formula	symmetry	theory	remark	calculated band gap [eV]
monoclinic Tb$_{5}$As$_{2}$O$_{10}$Cl	C2/m	HSE	4f levels left out	4.38
tetragonal perovskite NbSrO$_{3}$	I4/mcm	HSE	-	0.00
orthorhombic Li$_{4}$I$_{2}$BrCl	Pmn2$_{1}$	r2SCAN+rVV10	-	4.93
Zn3Al2S6	R3	HSE	-	3.77
monoclinic V$_{2}$TiTe$_{6}$	C2/m	HSE	-	0.00
orthorhombic CuRu$_{5}$Zr$_{6}$	Immm	r²SCAN	-	0.00
rhombohedral AgBrCl$_{2}$	R$\bar{3}$m	HSE	-	1.68
monoclinic Sn$_{3}$Pd$_{4}$Y	Pm	r²SCAN	-	0.00